Calculated properties

CoTiSr<sub>4</sub>O<sub>8</sub> (Cmmm, No. 65), As at the O position (As<sub>O</sub>) (next to 1 Co), 1-in-16 replacement; HSE; ΔE<sub>sub</sub> 3.79 eV
CaOBr, Se at the Br position (Se<sub>Br</sub>) in a sheet, 1-in-8 replacement; HSE; ΔE<sub>sub</sub> 2.72 eV
Mo<sub>2</sub>WZrS<sub>8</sub> (P-6m2, No. 187), Re at the Mo position (Re<sub>Mo</sub>), 1-in-6 replacement; r2SCAN+rVV10; ΔE<sub>sub</sub> 1.68 eV
Nb3Mn2Ru (P4/mmm), Hf substituting for Nb (next to 8 Mn and 6 Nb), 1 in 12; GGA-PBEsol; ΔE<sub>sub</sub> -0.48 eV
NiRhScSi<sub>3</sub> (C2/m, No. 12), Sn at the Si position (Sn<sub>Si</sub>) (3-fold site), 1-in-24 replacement; PET-OMat-S (machine-learned potential); ΔE<sub>sub</sub> 0.89 eV
AlCu<sub>2</sub>Ti (Fm-3m, No. 225), Mn at the Ti position (Mn<sub>Ti</sub>), 1-in-8 replacement; GGA-PBEsol; ΔE<sub>sub</sub> 1.21 eV
Na2ScSbTe4 (P2/m), Ti substituting for Sb, 1 in 4; DFT-LDA (remark: doubtful: it includes the strain energy of another functional's geometry); ΔE<sub>sub</sub> -1.00 eV
V<sub>5</sub>S<sub>8</sub> (C2/m, No. 12), Hf at the vanadium position (Hf<sub>V</sub>) (site 1 of 3), 1-in-10 replacement; r2SCAN+D3(BJ) (remark: doubtful: it includes the strain energy of another functional's geometry); ΔE<sub>sub</sub> -1.95 eV
Zn<sub>3</sub>Hf<sub>3</sub>N (Fd-3m, No. 227), Y at the Hf position (Y<sub>Hf</sub>), 1-in-12 replacement; r²SCAN; ΔE<sub>sub</sub> 0.34 eV
LiC2O2 (C2/m), P substituting for C (site 2 of 2), 1 in 20; DFT-LDA (remark: doubtful: it includes the strain energy of another functional's geometry); ΔE<sub>sub</sub> 0.83 eV
Nb<sub>2</sub>Ti<sub>2</sub>CN<sub>3</sub> (P4mm, No. 99), S at the N position (S<sub>N</sub>) (site 3 of 3), 1-in-12 replacement; r²SCAN; ΔE<sub>sub</sub> 2.81 eV
beta-cristobalite SiO2 (I-42d), Pd substituting for Si, 1 in 16; AM05 (remark: doubtful: it includes the strain energy of another functional's geometry); ΔE<sub>sub</sub> 11.09 eV
Ti<sub>5</sub>MgN<sub>6</sub> (C2/m, No. 12), Sn at the Ti position (Sn<sub>Ti</sub>) (site 1 of 3), 1-in-15 replacement; HSE; ΔE<sub>sub</sub> 6.51 eV
B-type Y<sub>2</sub>O<sub>3</sub>, Ge at the O position (Ge<sub>O</sub>) (site 3 of 5), 1-in-27 replacement; HSE; ΔE<sub>sub</sub> 10.10 eV
Sc2TiSnN (P4/mmm), O substituting for N, 1 in 6; r2SCAN+D3(BJ); ΔE<sub>sub</sub> -1.62 eV
Mo<sub>5</sub>Ta<sub>3</sub> (I4mm, No. 107), Ti at the Ta position (Ti<sub>Ta</sub>) (next to 8 Mo and 6 Ta), 1-in-12 replacement; r²SCAN; ΔE<sub>sub</sub> 0.12 eV
CaTa4O11 (P6322), V substituting for Ta (site 2 of 2), 1 in 8; r2SCAN+D3(BJ); ΔE<sub>sub</sub> 2.81 eV
CuAlSe2 (P42/m), Cd substituting for Cu, 1 in 8; r2SCAN+D3(BJ)-ATM (remark: doubtful: it includes the strain energy of another functional's geometry); ΔE<sub>sub</sub> 0.55 eV
Zn<sub>2</sub>IrSr (P6<sub>3</sub>/mmc, No. 194), Li at the Zn position (Li<sub>Zn</sub>), 1-in-16 replacement; PET-OMat-S (machine-learned potential); ΔE<sub>sub</sub> 0.41 eV
AgCl (R3m), S substituting for Cl (site 2 of 4), 1 in 16; GGA-PBEsol; ΔE<sub>sub</sub> 1.25 eV
TaBiO<sub>4</sub> (P-1, No. 2), Ru at the Bi position (Ru<sub>Bi</sub>) (site 2 of 2), 1-in-4 replacement; revTPSS (remark: doubtful: it includes the strain energy of another functional's geometry); ΔE<sub>sub</sub> 3.81 eV
Sn<sub>2</sub>S<sub>3</sub>Se (P3m1, No. 156), Sb at the Sn position (Sb<sub>Sn</sub>) (next to 6 S), 1-in-8 replacement; r2SCAN+D3(BJ); ΔE<sub>sub</sub> 1.18 eV
Ge2Si5C5 (P3m1), Sn substituting for Si (site 3 of 5), 1 in 20; r²SCAN; ΔE<sub>sub</sub> 0.86 eV
Sn<sub>3</sub>SeTe<sub>2</sub> (P-3m1, No. 164), Cl at the Se position (Cl<sub>Se</sub>), 1-in-4 replacement; PET-OMat-S (machine-learned potential); ΔE<sub>sub</sub> -0.31 eV